According to r2SCAN+rVV10, the (01$\bar{1}$2) Sn$_5$Te$_6$ surface in R$\bar{3}$m (terminated by half a layer of Sn over Sn, Te, Te, Te, Sn, Sn and Te) has a surface energy γ of 0.43 J/m^2.
According to r2SCAN+U, the (110) manganese chromate surface in Cmcm (terminated by O over Cr and 2 O) has a surface energy γ of 0.72 J/m^2.
According to r2SCAN+rVV10, the (010) Mg$_3$Te$_2$Se surface in Cc (terminated by Mg over MgTeSe) has a surface energy γ of 0.53 J/m^2.
At the r2SCAN+rVV10 level, the (10$\bar{1}$) Tm(OH)$_2$Cl surface in P2$_1$/m (terminated by Cl (out of OCl) over Tm, O (out of OCl) and H) shows a surface energy γ of 0.84 J/m^2.
According to r²SCAN, the (0001) Ba$_2$Sr$_6$Ca$_3$ surface in R$\bar{3}$m (terminated by Sr over Ba) has a surface energy γ of 0.35 J/m^2.
At the r²SCAN level, the (10-1) surface of Ca4GaNbO8 in P21/c (ending in Ca over O) shows a surface energy γ of 0.96 J/m^2.
At the r2SCAN+U level, the (101) NaCrF$_6$ surface in Pnma (terminated by F over 2 F and Na$_2$Cr) shows a surface energy γ of 0.18 J/m^2.
According to r²SCAN, the (0001) NiAs-type titanium monoselenide surface (terminated by half a layer of Se over Ti) has a surface energy γ of 1.27 J/m^2.
According to r²SCAN, the (10-1) surface of BiMgVO5 in P21/c (ending in half a plane of O over half a plane of O, O, BiMg, O, V, 2 O, V, O, BiMg, O, 2 O, 2 O and O) has a surface energy γ of 0.70 J/m^2.
According to r2SCAN+U, the (01$\bar{1}$2) manganese fluorosilicate surface in R$\bar{3}$ (terminated by F over 2 F) has a surface energy γ of 0.41 J/m^2.
According to r²SCAN, the (0001) NiAs-type cobalt(II) selenide surface in P6$_3$/mmc (terminated by half a layer of Se over Co) has a surface energy γ of 0.75 J/m^2.
According to r²SCAN, the (100) Ba$_2$SrBN$_3$ surface in P4/mmm (terminated by half a layer of Ba$_2$N over SrBN$_2$) (remark: The ionisation energy lies outside the usual range, so it may be wrong) has a surface energy γ of 0.52 J/m^2.
At the r²SCAN level, the (11$\bar{2}$0) rhombohedral barium titanate surface in R3m (terminated by half a layer of O over BaTiO) shows a surface energy γ of 1.17 J/m^2.
According to r2SCAN+rVV10, the (010) SnS$_2$O$_6$F$_2$ surface in P2$_1$/c (terminated by 2 O over S, OF and OF) has a surface energy γ of 0.35 J/m^2.
At the r²SCAN level, the (100) antiperovskite Na$_3$OCl surface (terminated by half a layer of NaCl over Na$_2$O) shows a surface energy γ of 0.51 J/m^2.
According to r2SCAN+rVV10, the (10$\bar{1}$) Ba$_2$SnTe$_2$Se$_2$ surface in P2$_1$/m (terminated by Ba over Te) has a surface energy γ of 0.31 J/m^2.
At the r²SCAN level, the (101) Ta$_2$Co$_2$AlSb surface in I$\bar{4}$2d (terminated by half a layer of Co over TaSb, Co and TaAl) shows a surface energy γ of 2.49 J/m^2.
According to r2SCAN+rVV10, the (40$\bar{1}$) InSbS surface in C2/m (terminated by Sb over In) has a surface energy γ of 0.35 J/m^2.
According to r2SCAN+rVV10, the (010) Tl$_2$Au$_2$P$_2$Se$_6$ surface in C2/m (terminated by 2 Se (out of AuSe$_2$) over Au (out of AuSe$_2$) and Tl$_2$P$_2$Se$_2$) has a surface energy γ of 0.27 J/m^2.
At the r²SCAN level, the (100) YAgS$_2$ surface in Pnma (terminated by S over Y) shows a surface energy γ of 0.57 J/m^2.
According to r²SCAN, the (100) half-Heusler TbNiSb surface (terminated by half a layer of Ni over TbSb) has a surface energy γ of 1.30 J/m^2.
At the r2SCAN+U level, the (100) manganese tetraborate surface in Cmcm (terminated by O over B) shows a surface energy γ of 0.91 J/m^2.
According to r²SCAN, the (100) CaIn$_5$O$_8$ surface in F$\bar{4}$3m (terminated by half a layer of In over 2 O) has a surface energy γ of 0.72 J/m^2.
According to r²SCAN, the (001) surface of Cu2FeGeS4 in I-42m (ending in half a plane of Cu over 2 S) has a surface energy γ of 0.50 J/m^2.
At the r²SCAN level, the (2$\bar{1}$$\bar{1}$4) trigonal chromium(III) sulfide surface (terminated by 3 S over 4 Cr) shows a surface energy γ of 0.80 J/m^2.
According to r²SCAN, the (100) TaNb$_4$Se$_2$S$_2$ surface in C2/m (terminated by S over Nb) has a surface energy γ of 0.92 J/m^2.
According to r²SCAN, the (001) surface of TaNb11 in Immm (ending in 4 Nb over TaNb3) has a surface energy γ of 2.43 J/m^2.
At the r²SCAN level, the (100) Heusler Co$_2$NbSn surface (terminated by half a layer of Co over NbSn) shows a surface energy γ of 2.14 J/m^2.
According to r²SCAN, the TbCo2Si2 (101) surface in I4/mmm (Si-terminated, with Co beneath) has a surface energy γ of 2.30 J/m^2.
At the r²SCAN level, the (10-14) surface of BaZr4(PO4)6 in R-3 (ending in O over Zr2O2) shows a surface energy γ of 1.11 J/m^2.
At the r2SCAN+rVV10 level, the (10-1) surface of Ge5Te6 in C2/m (ending in Ge5Te6 over Ge5Te6) shows a surface energy γ of 0.34 J/m^2.
According to r2SCAN+U+rVV10, the (010) chromium pentafluoride surface in Pbcm (terminated by half a layer of F over F) has a surface energy γ of 0.24 J/m^2.